First-principles data

- hydroxylated hexagonal La2O3(0001), with 10.0 OH per nm², reaction OH* + EtSH → SEt* + H2O (surface group's replacement), 1.20 nm² cell: r²SCAN+rVV10 (remark: the saddle covers only a later part of the step) zero-point correction to the activation barrier (from an intermediate) -0.01 eV, zero-point vibrational contribution to the energy of the activated complex, relative to the separated reactants 0.10 eV
- α-cristobalite SiO2(101) with single silanols (one OH per surface Si) at 4.9 per nm², reaction O-Hf(NEtMe)3* + MeNH2 → O-Hf(NHMe)(NEtMe)2* + HNEtMe (co-reactant's ligand exchange; following O-H* + Hf(NEtMe)4 → O-Hf(NEtMe)3* + HNEtMe; the grafted Hf is bonded to one O and one OH of the surface), 1.63 nm² cell: r²SCAN+rVV10 ZPE correction to the activation barrier, relative to the adsorbed state -0.16 eV, zero-point vibrational contribution to the energy of the activated complex, relative to the separated reactants -0.11 eV, ZPE shift of the initial-state adsorption energy (before reaction) 0.04 eV
- uncovered amorphous Al2O3 surface, ligand transfer O* + SO2Cl2 → O-SO2Cl* + Cl*, which hands Cl to a top Al atom (originally bonded to 3 O), 1.11 nm² cell: r²SCAN+rVV10 (remark: one patch of a glass that a learned potential made) ZPE correction to the activation energy from the adsorbed state -0.04 eV, zero-point contribution to the energy of the transition state above the separated reactants 0.01 eV, zero-point energy change upon adsorption prior to reaction 0.05 eV, zero-point energy correction to the reaction energy, from separated reactants to product 0.06 eV
- H-covered Si(111), reaction GaCl3(g) + H* → GaCl2* + HCl(g) (exchange with a surface group; the two bonds swap partners) at a surface Si atom, 1.15 nm² cell: r²SCAN+rVV10 ZPE correction to the activation barrier, relative to the adsorbed state -0.09 eV, zero-point vibrational contribution to the energy of the activated complex, relative to the separated reactants -0.09 eV, ZPE shift of the initial-state adsorption energy (before reaction) 0.00 eV, ΔE_ZPE of the overall reaction, from separated reactants to separated products -0.04 eV
- amorphous InGaZnO4 with 6.9 OH per nm², reaction O-W(NtBu)2(NMe2)* + H2O → O-W(NtBu)2(OH)* + HNMe2 (co-reactant's ligand exchange; following O-H* + W(NtBu)2(NMe2)2 → O-W(NtBu)2(NMe2)* + HNMe2; the grafted W is bonded to one O and one OH of the surface), 1.16 nm² cell: r²SCAN+rVV10 (remark: one patch of a glass that a learned potential made) ZPE correction to the activation barrier, relative to the adsorbed state -0.07 eV, zero-point vibrational contribution to the energy of the activated complex, relative to the separated reactants 0.04 eV, ZPE shift of the initial-state adsorption energy (before reaction) 0.11 eV, ΔE_ZPE of the overall reaction, from separated reactants to separated products 0.08 eV
- H-terminated Si0.5Ge0.5(100)-(2×1) with one H per dimer atom, reaction Si-H* + WF6 → Si-WF5* + HF (ligand exchange on a hydrogen-ended surface), 1.22 nm² cell: r²SCAN+rVV10 (remark: one random arrangement of the alloy) ZPE correction to the activation barrier, relative to the adsorbed state -0.06 eV, zero-point vibrational contribution to the energy of the activated complex, relative to the separated reactants -0.05 eV, ZPE shift of the initial-state adsorption energy (before reaction) 0.01 eV, ΔE_ZPE of the overall reaction, from separated reactants to separated products -0.01 eV
- β-phase Si3N4 (0001) surface functionalized with NH2 at 6.0 groups/nm² and NH at 6.0 groups/nm², etch step (*N)2(*NH)Si(SH) + HF(g) + H2O(g) → (*N)2(*NH)SiF + H2O(g) + H2S(g) (HF replacing SH, with H2O as the proton's relay), 1.50 nm² cell: r²SCAN+rVV10 (remark: a lower adsorbed state, with the proton already passed, may exist) zero-point energy correction to the barrier relative to the adsorbed reactant -0.04 eV, zero-point energy correction to the co-adsorption energy of the two reactant molecules 0.19 eV
- aminated monoclinic HfO2(001) with bridging NH2 at 3.8 per nm² and bridging OH at 3.8 per nm², etch step *Hf + *NH2 + HCl(g) + H2O(g) → *Hf-Cl + H2O(g) + NH3(g) (HCl turning NH2 into NH3, with H2O as the proton's relay), 1.06 nm² cell: r²SCAN+rVV10 (remark: the surface is metastable, as it has a lower form) ZPE correction to the activation energy from the adsorbed state -0.03 eV, zero-point contribution to the energy of the transition state above the separated reactants 0.13 eV, zero-point correction to the co-adsorption energy of both molecules before reaction 0.16 eV, zero-point contribution to the reaction energy with reactants and products both at infinite separation 0.04 eV